DFT results

HSE06 gives the (010) surface of Ba3Zn6Si4TeO20 (space group C2/m) (ending in half a plane of O over Ba3TeO4, from the bulk band edges) an E_vac − E_CBM of 1.62 eV.

r2SCAN with HSE06 band edges gives a Va_Al center in CuAl3As2Se2 (space group P-4m2, no. 115) (1d site at (0, 0, 0.5), at the chemical potential limit giving the lowest defect formation energy) a formation energy ΔEf with the Fermi level at the center of the bandgap of 2.41 eV.

r2SCAN+rVV10 gives the (0001) surface plane of Ge3As2Te6 (space group R-3m, no. 166) (outermost layer Te, subsurface As) a cleavage energy per unit area of 20.7 meV Å⁻² and an isotropic surface stress f (tensile positive) of 0.3 N/m.

HSE06 gives an Er_Ta center in B-Ta2O5 (remark: further charges may be stable) a zero-phonon energy for electron capture at a centre of charge -1 of 3.57 eV, a structural relaxation energy after a defect of charge -1 captures an electron of 1.64 eV, a ⟨ħω⟩ (e⁻ capture, initial q = -1) of 51 meV, a lower bound on the HR factor for electron capture at charge -1 of 32.3, a classical NMP barrier (e⁻ capture, initial charge state -1) of 0.57 eV and an emission peak energy for radiative electron capture in charge state -1 of 1.93 eV.

r2SCAN gives the (103) surface of BaLa2Ta2N6 (space group I4/mmm) (ending in N over La and N) an outward displacement of the outermost N atoms relative to the slab centre of -0.50 Å.

r2SCAN+rVV10 gives a random alloy of GexSn1−xSe (x = 0.75) (space group Pnma, no. 62) an average Ge–Se bond length of 2.56 Å and an average Sn–Se bond length of 2.76 Å.

r2SCAN+rVV10 gives a random alloy of W(Te1−xSex)2 (x = 0.6335) (space group P63/mmc, no. 194) an enthalpy of formation of -0.40 eV/atom.

HSE06 predicts that Si on Ga's site next to Sn on Ga's site in zinc-blende GaAs (space group F-43m) (remark: shallow levels aren't counted) has an only thermodynamically stable charge state of 2 e.

r2SCAN gives the (001) surface of CuGeSiP3 (space group Cm) (ending in Cu over P and, on the other side, ending in P over Si) an average surface energy of the two slab faces of 1.10 J m⁻² and a mean surface stress (fxx + fyy)/2 (tension positive) of 2.8 N/m.

r2SCAN with HSE06 band edges gives a La_Ba center in Na2Ba2UO2S4 (space group P-1, no. 2) (remark: further charges may be stable) an emission FWHM at room temperature for hole capture in charge state 0 of 0.42 eV.

r2SCAN gives the (001) surface plane of YZr3Ir2 (space group Pmc21, no. 26) (outermost layer a half-occupied layer of Zr, subsurface Y and, on the other side, outermost layer a half-occupied layer of Zr, subsurface Zr and Ir) an average surface energy of the two slab faces of 1.75 J m⁻² and a mean surface stress (fxx + fyy)/2 (tension positive) of 2.8 N/m.

DD-RSH-CAM gives a Va_Se center in Li2SnSe3 (space group Cc, no. 9) (site at 0.12 0.1 0.37, multiplicity 4, Wyckoff letter a) (remark: further charges may be stable) a transition level ε(2+/1+) measured from the VBM of 0.73 eV, a transition level ε(2+/1+) measured down from the CBM of 2.15 eV, a transition level ε(1+/0) measured from the VBM of 0.98 eV and a transition level ε(1+/0) measured down from the CBM of 1.90 eV.

r2SCAN gives a random alloy of ScxY1−xVO4 (x = 0.875) (space group I41/amd, no. 141) an average volume per atom of 11.9 A^3/atom.

r2SCAN+rVV10 predicts that rock-salt SnTe (space group Fm-3m) has a nearest-neighbour Sn–Te distance of 3.16 Å.

r2SCAN+rVV10 with HSE06 band edges predicts that a Sn_In center in InAl2Sb3 (space group Cc, no. 9) has an emission FWHM at room temperature for hole capture in charge state 0 of 0.20 eV.

r2SCAN with HSE06 band edges predicts that Cu-site vanadium in CuBeGaSe3 (space group Cm, no. 8) (remark: further charges may be stable) has a ZPL (h⁺ capture at q = 0) of 1.35 eV, a relaxation energy E_rel (hole capture, initial charge 0) of 0.15 eV, an average phonon energy ⟨ħω⟩ for hole trapping at a defect of charge 0 of 35 meV, a lower limit of the Huang-Rhys parameter for hole capture at q = 0 of 4.4, a classical activation energy for non-radiative capture of a hole by the defect with charge 0 of 2.32 eV and a peak emission energy Eem for hole capture at charge 0 (if radiative) of 1.19 eV.

HSE06 gives a Va_S center in 2H-MoS2 a transition level ε(0/1-) measured from the VBM of 0.78 eV, a transition level ε(0/1-) measured down from the CBM of 0.66 eV, a transition level ε(1-/2-) measured from the VBM of 1.41 eV and a transition level ε(1-/2-) measured down from the CBM of 0.02 eV.

r2SCAN with HSE06 band edges gives a Va_N center in Ba3Ir(CN)3 (space group P63/m, no. 176) a number of singly occupied orbitals in the +1 charge state of 0.00, a number of singly occupied orbitals in the 0 charge state of 1 and a number of singly occupied orbitals in the -1 charge state of 0.00.

r2SCAN predicts that Sm3DyHo4 (space group Pmn21, no. 31) has an average volume per atom of 33.0 A^3/atom.

r2SCAN with HSE06 band edges gives a Mo_i center in tetragonal ZrO2 (remark: further charges may be stable) a PL FWHM (300 K, electron capture, initial charge +3) of 0.56 eV.

DD-RSH-CAM predicts that N on S's site in SrCu2GeS4 (space group P3221) (site 6c at 0.1 0.77 0.5) has a transition level ε(0/1-) measured from the VBM of 1.30 eV and a transition level ε(0/1-) measured down from the CBM of 1.73 eV.

r2SCAN gives the N_O-Sr_La complex in hexagonal La2O3 (space group P-3m1, no. 164) a lowest total energy found for defects 4.79 Å apart minus that of the nearest pair in the -2 charge state of -0.12 eV and a lowest total energy found for defects 5.15 Å apart minus that of the nearest pair in the -2 charge state of -0.13 eV.

r2SCAN gives the As_Si-H_i complex in zincblende SiGe (space group F-43m, no. 216) (ordered alloy) (remark: As_Si–H_i(0) can rearrange into a lower defect; As_Si–H_i can rearrange into a lower defect) a transition level ε(2+/0) measured from the VBM of -0.11 eV.

r2SCAN gives the (110) surface plane of La4As2O3S6 (space group Iba2, no. 45) (outermost layer S, subsurface As and S) an outward displacement of the outermost S atoms relative to the slab centre of -0.28 Å.